Simulation summary

HSE06 on r²SCAN geometries predicts that an O atom (bonded to 3 In; 3.96 Å from the defect) at an O vacancy (charge 0; the missing O was bonded to 3 Ga; nearest metals Ga at 1.4 Å, Ga at 1.7 Å, Ga at 2.0 Å, Ga at 3.3 Å and Ga at 3.7 Å) in In-Ga-Zn oxide (amorphous, 1:4:1 metal atomic ratio) (remark: such values missed their lab check; a learned potential made the glass; includes a lasting rearrangement of the glass) has a ¹⁷O quadrupole coupling constant (C_Q) of 5.22 MHz.
DFT (r2SCAN) gives an O atom (bonded to 4 In at 2.13 to 2.39 Å) in In-Ga-Zn oxide (amorphous, 10:1:1 metal atomic ratio) (quenched structure 6, no defects) (remark: such values missed their lab check; a learned potential made the glass) a ¹⁷O quadrupole coupling constant (C_Q) of 2.03 MHz and an electric field gradient asymmetry parameter of 0.57.
DFT (r2SCAN) predicts that an O atom (bonded to 3 In and 1 Ga at 1.87 to 2.30 Å) in amorphous In-Ga oxide (In:Ga = 2:1) (defect-free, quenched sample 7) (remark: such values missed their lab check; a learned potential made the glass) has a ¹⁷O quadrupole coupling constant (C_Q) of 3.64 MHz and an electric field gradient asymmetry parameter of 0.55.
HSE06 on r²SCAN geometries predicts that an O atom (bonded to 2 In and 1 Zn at 1.87 to 2.19 Å) in a-InZnO (In:Zn = 1:2) (quenched structure 7, no defects) (remark: such values missed their lab check; a learned potential made the glass) has a ¹⁷O quadrupole coupling constant (C_Q) of -3.39 MHz.
HSE06 on r²SCAN geometries predicts that an O atom (bonded to 3 In and 1 Ga; 3.73 Å from the defect) at an O vacancy with one H 2.9 Å away (charge -1; as H on metal; the missing O was bonded to 2 In, 1 Ga and 1 Zn; the metals nearest to the vacant site are Ga at 1.4 Å, In at 2.0 Å, In at 2.2 Å, Zn at 2.4 Å and Ga at 3.2 Å) in In-Ga-Zn oxide (amorphous, 3:1:1 metal atomic ratio) (remark: such values missed their lab check; a learned potential made the glass; the structure isn't a minimum in HSE06; it may ionize in a larger cell; metals trap two of the electrons, and in HSE06 such forms are almost never as stable as charge +1) has a ¹⁷O quadrupole coupling constant (C_Q) of -2.24 MHz.
HSE06 on r²SCAN geometries gives an O atom (bonded to 2 Ga and 1 Zn; 3.62 Å from the defect) at an O vacancy holding two H (charge +2; as one H on metal and a hydroxyl; the missing O was bonded to 2 Ga and 1 Zn; nearest metals Zn at 1.7 Å, Ga at 1.8 Å, Ga at 3.0 Å, Ga at 3.1 Å and Ga at 3.6 Å) in a-GaZnO (Ga:Zn = 1:1) (remark: such values missed their lab check; a learned potential made the glass; includes a lasting rearrangement of the glass) a ¹⁷O quadrupole coupling constant (C_Q) of 6.37 MHz.
DFT (r2SCAN) gives an O atom (bonded to 4 In; 2.97 Å from the defect) at interstitial H (charge +1; as a hydroxyl; nearest metals Zn at 2.6 Å, In at 2.6 Å, In at 2.7 Å, In at 2.7 Å and In at 2.8 Å) in In-Ga-Zn oxide (amorphous, 5:1:3 metal atomic ratio) (remark: such values missed their lab check; a learned potential made the glass) a ¹⁷O quadrupole coupling constant (C_Q) of 1.74 MHz and an electric field gradient asymmetry parameter of 0.18.
HSE06 on r²SCAN geometries predicts that an O atom (of a hydroxyl; neighbours Zn at 2.01 Å (which has 4 O), Zn at 2.05 Å (4 O), In at 2.42 Å (5 O); H at 0.997 Å; 1.0 Å from the defect) at an O vacancy holding two H (charge +2; as one H on metal and a hydroxyl; the missing O was bonded to 2 In and 2 Zn; nearest metals In at 2.1 Å, In at 2.2 Å, Zn at 2.6 Å, Zn at 3.1 Å and Zn at 3.2 Å) in amorphous In-Ga-Zn oxide (In:Ga:Zn = 2:1:3) (remark: such values missed their lab check; a learned potential made the glass) has a ¹⁷O quadrupole coupling constant (C_Q) of -4.27 MHz and an electric field gradient asymmetry parameter of 0.28.